Relaxed structures from a DFT study of the aqueous cleavage of the Ge-F bond of Ge(OH)3-F by HF with H3O⁺; 3 further explicit waters, its parts already together

They can include metastable forms and fragments. Learned potentials proposed many of the starting structures.

The reactants' complex (2 F, 1 Ge, 13 H and 7 O atoms, charge +1, singlet), relaxed in B3LYP-D4 in a continuum of water:
23
pbc="F F F"
O -1.392 -1.324 -1.447
Ge -1.787 -1.477 0.27
O -2.298 -0.033 1.111
O -0.357 -2.318 0.903
F -3.161 -2.551 0.446
F -0.606 2.001 0.976
O 1.023 -0.071 -1.831
O 0.193 2.36 -1.203
O 1.578 0.935 2.104
O 1.876 -0.952 0.464
H -2.086 -0.874 -1.96
H -1.651 0.718 1.045
H -0.437 -2.566 1.841
H 0.534 1.476 -1.535
H 1.806 -0.152 1.139
H 1.505 -0.262 -2.651
H 1.663 -0.588 -0.46
H -0.527 2.626 -1.801
H 0.178 -0.583 -1.864
H 2.3 1.583 2.109
H 0.785 1.416 1.766
H -0.241 2.19 -0.098
H 1.101 -1.554 0.678

The products' complex (2 F, 1 Ge, 13 H and 7 O atoms, charge +1, singlet), relaxed in B3LYP-D4 in a continuum of water:
23
pbc="F F F"
O -0.039 -2.559 -0.072
Ge 1.358 -1.758 -0.748
O 2.333 -0.773 0.361
O 1.087 -0.65 -2.099
F -1.95 -0.938 0.775
F 2.358 -3.09 -1.299
O -0.046 1.71 -1.272
O -0.76 0.661 2.565
O 1.087 1.47 1.055
O -2.451 0.688 -0.843
H -0.743 -1.932 0.243
H 2.65 -1.272 1.135
H 0.544 -1.042 -2.806
H 0.638 1.684 0.168
H -3.072 1.344 -0.483
H 0.096 2.492 -1.829
H 0.402 0.951 -1.719
H -1.237 -0.004 2.012
H -0.425 0.176 3.335
H 0.334 1.153 1.713
H 1.646 0.659 0.863
H -1.594 1.173 -1.041
H -2.216 -0.142 -0.013

An intermediate (2 F, 1 Ge, 13 H and 7 O atoms, charge +1, singlet), relaxed in B3LYP-D4 in a continuum of water:
23
pbc="F F F"
O -3.158 -1.862 1.18
Ge -1.883 -0.995 0.28
O -1.863 0.82 0.19
O -0.524 -1.9 -0.516
F -2.891 -1.094 -1.252
F -0.828 -0.869 1.81
O 1.58 1.284 -1.985
O 0.363 2.056 0.233
O 1.82 -0.91 -0.527
O 1.536 0.3 1.765
H -2.899 -1.976 2.109
H -2.412 1.128 -0.55
H -0.785 -2.184 -1.408
H 2.109 0.38 2.544
H -0.561 1.587 0.206
H 2.388 1.753 -2.253
H 1.033 1.217 -2.787
H 0.802 1.875 -0.655
H 0.9 1.53 0.909
H 1.795 -0.134 -1.169
H 0.878 -1.341 -0.55
H 1.89 -0.494 0.392
H 0.712 -0.171 2.034

An intermediate (2 F, 1 Ge, 13 H and 7 O atoms, charge +1, singlet), relaxed in B3LYP-D4 in a continuum of water:
23
pbc="F F F"
O 0.716 0.823 -1.448
Ge -1.058 0.879 -1.742
O -1.348 0.082 0.037
O -2.003 -0.488 -2.37
F -0.868 1.688 -3.361
F -1.86 2.312 -1.081
O 1.796 -1.057 -0.046
O -0.29 1.427 2.055
O 2.054 -0.007 2.235
O -0.436 -2.44 0.216
H 2.826 0.575 2.314
H -1.072 -0.873 0.122
H -2.079 -0.433 -3.337
H 1.218 1.158 -2.21
H -0.166 2.361 1.819
H 1.957 -0.634 0.896
H -0.954 0.589 0.81
H 1.421 -0.312 -0.631
H -0.856 1.438 2.846
H 1.263 0.584 2.275
H 1.037 -1.706 0.06
H -0.702 -3.041 -0.499
H -0.595 -2.924 1.044
